Calculated properties

Compound & Space group & System & Theory & Remark & Result \\
\hline
SiO₂ (amorphous, Si-CH₃ coverage 4.1 nm⁻²) & - & F atom (bonded to Hf; F-Hf 1.94 Å; one of 2 alike) of intact adsorbed HfF4, adsorbed at an areal density of 0.69/nm² & r2SCAN+rVV10 & one small patch, and a learned potential made the glass & perpendicular height above the outermost heavy atom of the adsorbate-free substrate 1.0 angstrom \\
the reactant complex of the gas-phase ligand exchange MoF6 + SiH3N(CH3)2 → Mo(N(CH3)2)F5 + SiH3F & - & singlet & ωB97X-D3(BJ) & - & relative entropy at 298 K and 1 bar (vs. separated reactants) -194.0 J/(mol K); q_Hirshfeld (first reactant fragment) -0.17 e \\
gas-phase addition pathway from CrO₂Cl₂ + NH₃ to CrO(NH₂)(OH)Cl₂ & - & - & transition-state theory with Eckart tunneling on PBE0-D3(BJ)//ωB97X-D3(BJ) & not checked against measurements; may be far slower at low pressure & log10(k_∞/cm³ molecule⁻¹ s⁻¹) at 100 °C -31.8; log10(k_∞/cm³ molecule⁻¹ s⁻¹) at 200 °C -28.0; log10(k_∞/cm³ molecule⁻¹ s⁻¹) at 300 °C -25.4; log10(k_∞/cm³ molecule⁻¹ s⁻¹) at 400 °C -23.6 \\
β-Si3N4(0001) with 6.0 F and 6.0 NH per nm² & - & etch step (*N)SiF3 + *Si-F → *N-*Si + SiF4(g), where the two that stay were already bonded before the step (SiF4 leaving, with a neighbour's F; once the site has reacted with 2 HF), 1.50 nm² cell & rev-vdW-DF2//r2SCAN+rVV10 & not checked against measurements; the product is barely a minimum & reaction energy excluding product desorption 2.45 eV \\
180° (010) wall between ferroelectric domains of Pca21 orthorhombic Hf₀.₉₁₇La₀.₀₄₂Ta₀.₀₄₂O₂ & - & wall without reversal of the tetragonal pattern, polar layer facing polar layer, one random supercell of 216 sites & r2SCAN on r2SCAN+rVV10 geometries & not checked against measurements; a layer may have turned towards the monoclinic phase & domain wall energy density 312 mJ/m² \\
Ru (ruthenium metal) & P6₃/mmc & under equibiaxial tensile strain in the (0001) plane, relaxed along the normal & DFT (r2SCAN) & not checked against measurements & theoretical biaxial strength at the first true-stress peak 36.2 GPa; nominal equibiaxial strain at the stress maximum 12 %; ideal-strength-to-biaxial-modulus ratio 0.052 \\
wurtzite beryllia & - & point defect P_Be & hybrid DFT (HSE06) & a charge may not be stable; the host's gap may be too narrow & (1+/0) donor level above the valence band 5.69 eV; (1+/0) donor level below the conduction band 3.87 eV; (0/1-) acceptor level above the valence band 5.82 eV; (0/1-) acceptor level below the conduction band 3.75 eV \\
Al3Ti & I4/mmm & Co on Ti's site, D022 structure & DFT (r2SCAN) & not checked against measurements; it's magnetic in only some functionals & E_f − E_f,min for Co sites, Al-rich limit bounded by zero native defect formation energy 0.00 eV; E_f − E_f,min for Co sites, Ti-rich limit bounded by zero native defect formation energy 0.84 eV; formation energy relative to the most stable Co site, at the midpoint of the chemical potential range 0.00 eV \\
amorphous ternary oxide containing gallium and zinc in a mole ratio of 1 to 2 & - & O atom (bonded to 1 Ga and 3 Zn; 2.89 Å from the defect) at an O vacancy (charge 0; the missing O was bonded to 2 Ga and 1 Zn; nearest metals Ga at 1.5 Å, Ga at 1.6 Å, Zn at 2.0 Å, Zn at 2.7 Å and Zn at 3.6 Å) & DFT (r2SCAN) & not checked against measurements; a learned potential made the glass; with the core hole its sign may differ & initial-state O 1s core-level shift (CLS) from the mean O binding energy in the defect-free film 0.46 eV; initial-state O 1s core-level binding energy shift relative to the same atom in the defect-free structure -0.02 eV \\
amorphous In-Zn oxide (In:Zn = 2:1) & - & H atom (of a hydroxyl; nearest O at 0.979 and 2.04 Å; its O has In at 2.19 Å (which has 5 O), In at 2.25 Å (6 O), In at 2.42 Å (6 O)) at an O vacancy holding two H (charge +2; as one H on metal and a hydroxyl; the missing O was bonded to 4 In; nearest metals In at 2.1 Å, In at 2.2 Å, In at 2.7 Å, In at 3.1 Å and In at 3.5 Å) & HSE06 on r2SCAN geometries & such values missed their lab check, which had only other elements; a learned potential made the glass & ²H quadrupole coupling constant C_Q 0.256 MHz; η (EFG) 0.08 \\
C2/NiSi(010) (Ni/Si-terminated, axis convention b < a < c) & - & - & rev-vdW-DF2 & the surface itself rearranges & net atoms-in-molecules (AIM) charge of the adsorbate -1.76 e; Δφ on adsorption at 1.16 nm² per adsorbate -0.04 eV; largest harmonic frequency of the adsorbed species 1605 cm-1 \\
ferroelectric LN & - & point defect Mo_Li & DD-RSH-CAM & - & minimum Mo–O interatomic distance in charge state +2 2.09 angstrom; off-center displacement of Mo (charge state +2) 0.16 angstrom; minimum Mo–O interatomic distance in charge state +1 2.09 angstrom; off-center displacement of Mo (charge state +1) 0.34 angstrom; minimum Mo–O interatomic distance in charge state 0 2.06 angstrom; off-center displacement of Mo (charge state 0) 0.31 angstrom \\
gaseous GaMe2(dmp) & - & name: (3-dimethylaminopropyl)dimethylgallium & ωB97X-D3(BJ) & - & net atomic charge of gallium in the Hirshfeld scheme 0.39 e; Hirshfeld group charge of each methyl ligand -0.22 e; Hirshfeld charge on the 3-dimethylaminopropyl ligand 0.05 e \\
amorphous In-Ga-Zn oxide (In:Ga:Zn = 4:2:3) & - & Zn atom (bonded to 4 O; 2.90 Å from the defect) at interstitial H (charge -1; as H on metal; nearest metals In at 1.7 Å, In at 2.1 Å, Zn at 2.9 Å, Ga at 3.0 Å and In at 3.1 Å) & DFT (r2SCAN) & such values missed their lab check; a learned potential made the glass; usually not the lowest form at this charge & ⁶⁷Zn NQCC (C_Q) 32.0 MHz; η (EFG) 0.44 \\
conversion of Ta(NH₂)I* to Ta(HI)(NH)* on N-terminated ε-TaN(101̄1) & - & - & harmonic transition-state theory on RPBE//rev-vdW-DF2 & - & log10 of the forward rate coefficient in s⁻¹ at 200 °C -10.9; log10 of the forward rate coefficient in s⁻¹ at 300 °C -6.5; log10 of the forward rate coefficient in s⁻¹ at 400 °C -3.4; log10(k_−1/s⁻¹), reverse step, T = 300 °C 7.7 \\
Y₃Rh₂Si₃ & Cmcm & structure optimized with r2SCAN, axes chosen so that c > b > a & r2SCAN + spin-orbit coupling & - & specific Sharvin conductance, (111) plane 0.309 ×10¹⁵ S/m² \\
(Be, Ti)-codoped w-GaN with Be on 4.17% and Ti on 4.17% of cation sites & - & zero stress, one Ga₄₄Be₂Ti₂N₄₈ special quasirandom structure (SQS) & hybrid DFT (HSE06) & not checked against measurements & unit-cell dimension a 3.176 angstrom; cell length c 5.152 angstrom \\
polar orthorhombic HfO₂ (space group 29) with cation-site Al at 6.25% and compensating O vacancies on 1.56% of the O sublattice & - & unstressed, one Hf₃₀Al₂O₆₃ special quasi-random structure, single-domain, long axis labelled 1, positive 3 along the polarization relative to the fluorite parent phase & DFT (r2SCAN) & not checked against measurements & stiffness coefficient C44 77 GPa; stiffness coefficient C55 61 GPa; stiffness coefficient C66 103 GPa \\
adsorbate-free Mo (110) facet & - & surface Mo atom (bonded to 10 Mo, and to Cl of the adsorbate; level with the adsorbate-free surface's top heavy atom; one of 8 alike) beside reacted MoCl5 (split into ClMo (on Mo) and 4 × Cl (on Mo)), adsorbed at an areal density of 0.89/nm² & r2SCAN+rVV10 & other products may be lower & smallest bonded Mo–Mo distance 2.62 angstrom; largest bonded Mo–Mo distance 3.17 angstrom; length of the Mo-Cl bond to the adsorbed species 2.47 angstrom \\
gaseous BCl(PH3) & - & name: chloro(phosphine)boron & ωB97M-V//ωB97X-D3(BJ) & a ground state's spin is unsure & r_rms of the orbital vacated on vertical ionisation 2.0 angstrom \\
the aqueous cleavage of the Si-O bond of Si(OH)2F-OSi(OH)3 (a cluster model of SiO2) by water (helped by H2PO4⁻) & - & 3 further explicit waters, etchant at 1 mol/L, associative path & PBE0-D3(BJ)/SMD//B3LYP-D4 & this method missed its lab check & ΔG‡ at 25 °C (maximum rise in G from the reactants or any prior minimum) 65.0 kJ/mol; log10 of the per-bond transition state theory rate in s⁻¹ at 25 °C in 1 M etchant 1.4 \\
bare (111) face of copper & - & reaction CH3O3S* → CH3O2S* + O* at a full inhibitor layer of methanesulfonic acid (bound by MeSO3H → CH3SO3* + ½ H2; 5.4 per nm²), lateral cell area: 1.48 nm² & optB88-vdW//r2SCAN+rVV10 & r2SCAN+rVV10 missed its lab check on layers' densities and losses; other bonds change too; the initial surface has a lower form & ΔE‡ 1.46 eV \\
bare α-Al2O3(0001) & - & I atom (bonded to Al of the surface) of reacted HfI4 (split into HfI3 (on Al and O) and I (on Al)), coverage 0.73 per nm² & PBEsol ΔSCF on r2SCAN+rVV10 geometries & its lab check passed, but had no case like this; other products may be lower & binding energy E_b of the iodine 3d5/2 level with respect to the vacuum level of the surface without adsorbates (calibrated to one measured line) 623.71 eV \\
hexagonal lanthanum(III) oxide & P3̄m1 & interstitial Ag (Agᵢ) diffusion, path: the lowest for long-range travel within one plane, charge +1 & DFT (r2SCAN) & not checked against measurements & migration energy E_m at ΔV/V_0 = -1.5% (hydrostatic) 1.039 eV; migration energy E_m at ΔV/V_0 = +1.5% (hydrostatic) 0.678 eV; E_m at -2% biaxial (001) in-plane strain 0.652 eV; E_m at +2% biaxial (001) in-plane strain 0.964 eV; minimum hopping barrier among orientations at ε = -1% under uniaxial stress σ ∥ [100] 0.760 eV; minimum hopping barrier among orientations at ε = +1% under uniaxial stress σ ∥ [100] 0.817 eV \\
amorphous indium gallium zinc oxide with an atomic ratio of In:Ga:Zn = 1:3:2 & - & O atom (bonded to 3 Ga; 3.68 Å from the defect) at an O vacancy holding one H (charge -1; as H on metal; the missing O was bonded to 2 Ga and 1 Zn; nearest metals Zn at 1.2 Å, Ga at 1.8 Å, Ga at 2.2 Å, Zn at 3.1 Å and Zn at 3.6 Å) & HSE06 on r2SCAN geometries & such values missed their lab check; a learned potential made the glass; metals trap two of the electrons, and in HSE06 such forms are almost never as stable as charge +1; includes a lasting rearrangement of the glass & NQCC C_Q for ¹⁷O 5.42 MHz \\
clean surface of InGaZnO₄ in the amorphous phase & - & surface In atom (bonded to 4 O, and to Cl of the adsorbate; 1.2 Å below the adsorbate-free surface's top heavy atom) beside intact adsorbed TiCl4, adsorbed at an areal density of 0.86/nm² & r2SCAN on r2SCAN+rVV10 geometries & one small patch, and a learned potential made the glass & Bader atomic charge q(In) in the electronic ground state 1.84 e; Bader charge on In in the core-hole state, including the charge of the hole 2.27 e \\
EI fragmentation SiCl₃(OH) + e⁻ → [OH]⁺ + SiCl₃ + 2e⁻ (gas phase) & - & - & B2GP-PLYP-D3(BJ)//ωB97X-D3(BJ) & not checked against measurements & thermochemical reaction threshold ΔE(0 K) 18.39 eV \\
gas-phase reaction B2H6 → 2 BH3 & - & - & a collision-limit estimate on ωB97M(2)//PBE0-D3(BJ) & not checked against measurements & log₁₀ of the upper-bound high-pressure-limit rate coefficient in s⁻¹ at 200 °C -1.0; log₁₀ of the upper-bound high-pressure-limit rate coefficient in s⁻¹ at 300 °C 2.2; log₁₀ of the upper-bound high-pressure-limit rate coefficient in s⁻¹ at 400 °C 4.4 \\
gas-phase reaction HfCp2Cl2 + H2O → HfCpCl2(OH) + CpH & - & - & transition-state theory on CCSD(T)//PBE0-D3(BJ) & not checked against measurements; the barrier from the reactants' complex may be much higher & log10(k_obs/s⁻¹) under pseudo-first-order conditions, 100 Pa co-reactant, 200 °C -7.4; log10(k_obs/s⁻¹) under pseudo-first-order conditions, 100 Pa co-reactant, 300 °C -5.6; log10(k_obs/s⁻¹) under pseudo-first-order conditions, 100 Pa co-reactant, 400 °C -4.4 \\
the aqueous cleavage of the Si-Si bond of Si(OSiH3)(SiH3)2-SiH3 (a cluster model of silicon under its native oxide) by F⁻ & - & 3 further explicit waters, etchant at 1 mol/L, associative path & ωB97M-V/SMD//B3LYP-D4 & this method missed its lab check & relative Gibbs energy of the pre-reactive complex (25 °C, separated reactants as zero) 23.2 kJ/mol; free energy of the Si–F bond-forming transition state TS1 relative to the isolated reactants at 25 °C 49.6 kJ/mol; Gibbs free energy of the first intermediate (adduct) relative to the separated reactants at 25 °C 33.9 kJ/mol; G(INT2) − G(separated reactants) at 25 °C (bond broken, new group on the center) 62.9 kJ/mol; free energy of the third transition state (2 hydrogen transfers) relative to the isolated reactants at 25 °C 87.9 kJ/mol; relative Gibbs energy of the post-reaction complex (25 °C, separated reactants as zero) -61.9 kJ/mol \\
layered hexagonal phase of AlN with an erbium cation fraction of 41.7%, constrained to stay flat & - & zero stress, one Al₂₈Er₂₀N₄₈ special quasirandom structure (SQS) & r2SCAN+rVV10 & not checked against measurements & energy relative to the wurtzite phase 154.8 meV per formula unit \\
diamond (carbon) & - & V_C–V_C pair, charge +1, spin 1/2, about Cs symmetry, nucleus: C with 3 C at 1.49 to 1.50 Å, 3.07 Å from the atom with the most spin, mean of 2 alike & hybrid DFT (HSE06) & may be spin-contaminated & smallest-magnitude principal value of the ¹³C hyperfine tensor 69.6 MHz; middle principal component of the carbon-13 HFC tensor (ordered by magnitude) 70.7 MHz; principal ¹³C hyperfine coupling constant of largest magnitude 155 MHz; core polarisation term of the ¹³C isotropic HFCC -31.9 MHz \\